Simulation summary

r²SCAN+rVV10 predicts that atomic H adsorbed on hydroxylated α-Al2O3(1-102), with 4.1 terminal OH and 4.1 bridging OH per nm² (coverage of 0.82 nm⁻²) has a sum of the net atomic Bader charges over the adsorbate of 0.61 e, an adsorption-induced vacuum level shift of 0.37 eV and an absolute net spin population of the adsorbate from Hirshfeld analysis of 0.03 μB. rev-vdW-DF2 predicts that CH₂C(C)C(C)CH₂ on O/Ru(0001) at an O precoverage of 11.8 atoms/nm² (surface cell area 1.02 nm²) has a Bader net charge Q_ads of -0.42 e, a ΔΦ_ads of -1.12 eV and a largest harmonic frequency of the adsorbed species of 3155 cm⁻¹. rev-vdW-DF2 gives Ni(cyclo[C(CHCH3)CHCHCHCH]) adsorbed on Ni/Si-terminated NiSi(111) a Bader net charge Q_ads of -0.80 e, a ΔWF on adsorption, 1.16 nm² per adsorbate of -0.70 eV and a largest harmonic frequency of the adsorbed species of 3151 cm⁻¹. rev-vdW-DF2 gives CHCHC adsorbed on Si-terminated TiSi(210) (axes b < c < a) a Bader net charge Q_ads of -2.16 e, a ΔWF on adsorption, 0.97 nm² per adsorbate of -0.21 eV and a largest harmonic frequency of the adsorbed species of 2997 cm⁻¹. rev-vdW-DF2 predicts that MoO2Cl2 adsorbed on Mo(110) precovered with 6.2 O per nm² (1.12 nm² cell) (remark: the layer rearranges into a higher form than its reference, and a lower one may exist; an adsorbed state may be short-lived; it may split as it lands) has a Bader net charge Q_ads of -2.06 e, a ΔΦ_ads of 0.20 eV and a largest harmonic frequency of the adsorbed species of 524 cm⁻¹. rev-vdW-DF2 predicts that SiHBr2 adsorbed on Si-terminated tetragonal WSi2(112) (remark: some starts fell apart, so it may be short-lived) has a Bader net charge Q_ads of -0.19 e, a ΔWF on adsorption, 1.24 nm² per adsorbate of 0.23 eV and a largest harmonic frequency of the adsorbed species of 2137 cm⁻¹. r²SCAN+rVV10 gives tricarbonyl(1,3-cyclohexadiene)ruthenium adsorbed on Si(100)-(2×1), with one H on each dimer atom (0.85 intact molecules per nm²) a sum of the net atomic Bader charges over the adsorbate of -0.03 e and an adsorption-induced vacuum level shift of -0.27 eV. rev-vdW-DF2 predicts that HCl on Cl/Ir(111) at an Cl precoverage of 6.8 atoms/nm² (surface cell area 1.03 nm²) (remark: an adsorbed state may be short-lived) has a Bader net charge Q_ads of -0.03 e, a ΔΦ_ads of 0.30 eV and a largest harmonic frequency of the adsorbed species of 2518 cm⁻¹. r²SCAN+rVV10 gives InMe3 adsorbed on amorphous SiO2 with 4.1 OH per nm² (0.69 intact molecules per nm²) (remark: one small patch, and a learned potential made the glass; the surface is metastable, as it has a lower form) a sum of the net atomic Bader charges over the adsorbate of 0.04 e and an adsorption-induced vacuum level shift of -0.20 eV. rev-vdW-DF2 predicts that cyclo[C(CH2)CCHCHCH] adsorbed on Pt(111) has a Bader net charge Q_ads of -0.03 e, a ΔWF on adsorption, 1.29 nm² per adsorbate of -0.97 eV and a largest harmonic frequency of the adsorbed species of 3095 cm⁻¹. rev-vdW-DF2 predicts that RhCl(CO)₂* on NH-precovered Rh(111), 6.0 NH nm⁻² (surface cell area 1.01 nm²) (remark: the layer rearranges into a higher form than its reference, and a lower one may exist) has a Bader net charge Q_ads of -0.68 e, a ΔΦ_ads of 1.56 eV and a largest harmonic frequency of the adsorbed species of 1779 cm⁻¹. rev-vdW-DF2 gives TiCpCl3 adsorbed on Si-terminated C54-TiSi2(111) precovered with 7.3 CH3 per nm² (surface cell area 1.36 nm²) (remark: the surface itself rearranges; the layer rearranges into a lower form than its reference; may include a further rebuilding of the surface) a Bader net charge Q_ads of -0.22 e, a ΔΦ_ads of 0.13 eV and a largest harmonic frequency of the adsorbed species of 3167 cm⁻¹.